r2SCAN run on non-crystalline InGaZnO4 formed by cooling at 270 kelvin per picosecond, Zn atom (bonded to 4 O; 3.11 Å from the defect) at an O vacancy (charge +2; the missing O was bonded to 1 In, 1 Ga and 1 Zn; nearest metals Zn at 2.0 Å, In at 2.3 Å, Ga at 2.5 Å, Zn at 3.1 Å and In at 3.3 Å) (remark: such values missed their lab check; a learned potential made the glass) finished: C_Q(⁶⁷Zn) = 19.3 MHz, electric-field-gradient (EFG) asymmetry η = 0.55